First-principles data

amorphous InGaZnO4 (cooled at 270 K/ps), O atom (bonded to 2 Ga and 1 Zn; 2.75 Å from the defect) at an O vacancy holding two H (charge 0; as two H on metals; the missing O was bonded to 2 In and 2 Ga; nearest metals Ga at 1.8 Å, In at 2.1 Å, Ga at 2.4 Å, In at 2.5 Å and In at 3.6 Å) / r²SCAN (remark: not checked against measurements; a learned potential made the glass; with the core hole its sign may differ) / initial-state O 1s binding-energy shift (relative to its element's mean in the defect-free film): 0.14 eV / initial-state O 1s binding-energy shift (relative to the same atom without the defect): 0.07 eV